Computed values

F2 O7 Te2 V2 (P1̄) by r2SCAN+U+rVV10 → root-mean-square displacement of oxygen atoms along a at 298 K 0.111 Å, rms displacement of O along the b axis at 298 K 0.148 Å, u_rms of O along c at 298 K 0.107 Å, root-mean-square displacement of fluorine atoms along a at 298 K 0.099 Å, rms displacement of F along the b axis at 298 K 0.114 Å, u_rms of F along c at 298 K 0.119 Å
KCrS2 (R-3m) by r²SCAN → u_rms of K along c at 298 K 0.109 Å, rms vibrational amplitude of potassium in a direction perpendicular to c at 298 K 0.117 Å, u_rms of Cr along c at 298 K 0.081 Å, rms vibrational amplitude of chromium in a direction perpendicular to c at 298 K 0.072 Å, u_rms of S along c at 298 K 0.084 Å, rms vibrational amplitude of sulfur in a direction perpendicular to c at 298 K 0.081 Å
ordered Ga₀.₂₅Al₀.₇₅N (Pmn2₁) by r²SCAN → root-mean-square displacement of gallium atoms along a at 298 K 0.055 Å, rms displacement of Ga along the b axis at 298 K 0.055 Å, u_rms of Ga along c at 298 K 0.057 Å, root-mean-square displacement of aluminum atoms along a at 298 K 0.055 Å, rms displacement of Al along the b axis at 298 K 0.055 Å, u_rms of Al along c at 298 K 0.057 Å
beta-Li₃TaO₄ by r²SCAN → root-mean-square displacement of oxygen atoms along a at 298 K 0.079 Å, rms displacement of O along the b axis at 298 K 0.079 Å, u_rms of O along c at 298 K 0.077 Å
Co1 I12 Tb7 (R3̄) by r2SCAN+rVV10 → u_rms of Tb along c at 298 K 0.109 Å, rms vibrational amplitude of terbium in a direction perpendicular to c at 298 K 0.109 Å, u_rms of Co along c at 298 K 0.094 Å, rms vibrational amplitude of cobalt in a direction perpendicular to c at 298 K 0.091 Å, u_rms of I along c at 298 K 0.140 Å, rms vibrational amplitude of iodine in a direction perpendicular to c at 298 K 0.134 Å
Fe3 H6 O14 P1 Pb1 S1 (R3m) by r2SCAN+U → u_rms of Pb along c at 298 K 0.101 Å, rms vibrational amplitude of lead in a direction perpendicular to c at 298 K 0.180 Å, u_rms of Fe along c at 298 K 0.085 Å, rms vibrational amplitude of iron in a direction perpendicular to c at 298 K 0.075 Å, u_rms of H along c at 298 K 0.166 Å, rms vibrational amplitude of hydrogen in a direction perpendicular to c at 298 K 0.137 Å
Ca2 K3 O6 Ru1 (C2/m) by r²SCAN → root-mean-square displacement of potassium atoms along a at 298 K 0.115 Å, rms displacement of K along the b axis at 298 K 0.107 Å, u_rms of K along c at 298 K 0.104 Å, root-mean-square displacement of calcium atoms along a at 298 K 0.073 Å, rms displacement of Ca along the b axis at 298 K 0.073 Å, u_rms of Ca along c at 298 K 0.083 Å
O6 Ta2 Zn1 (P321) by r²SCAN → u_rms of Zn along c at 298 K 0.093 Å, rms vibrational amplitude of zinc in a direction perpendicular to c at 298 K 0.069 Å, u_rms of Ta along c at 298 K 0.054 Å, rms vibrational amplitude of tantalum in a direction perpendicular to c at 298 K 0.056 Å, u_rms of O along c at 298 K 0.071 Å, rms vibrational amplitude of oxygen in a direction perpendicular to c at 298 K 0.071 Å
Bi1 In1 Pt2 Ti2 (I4̄2d) by r²SCAN → u_rms of Bi along c at 298 K 0.075 Å, rms vibrational amplitude of bismuth in a direction perpendicular to c at 298 K 0.073 Å
F2 H1 N1 O3 Xe1 (Pnma) by r2SCAN+rVV10 → root-mean-square displacement of fluorine atoms along a at 298 K 0.172 Å, rms displacement of F along the b axis at 298 K 0.210 Å, u_rms of F along c at 298 K 0.188 Å
As1 Be1 P1 Si1 (Cc) by r²SCAN → root-mean-square displacement of beryllium atoms along a at 298 K 0.087 Å, rms displacement of Be along the b axis at 298 K 0.087 Å, u_rms of Be along c at 298 K 0.088 Å, root-mean-square displacement of silicon atoms along a at 298 K 0.073 Å, rms displacement of Si along the b axis at 298 K 0.073 Å, u_rms of Si along c at 298 K 0.072 Å
As1 K1 Mo1 O6 (Pnma) by r²SCAN → root-mean-square displacement of arsenic atoms along a at 298 K 0.075 Å, rms displacement of As along the b axis at 298 K 0.065 Å, u_rms of As along c at 298 K 0.083 Å, root-mean-square displacement of oxygen atoms along a at 298 K 0.106 Å, rms displacement of O along the b axis at 298 K 0.110 Å, u_rms of O along c at 298 K 0.105 Å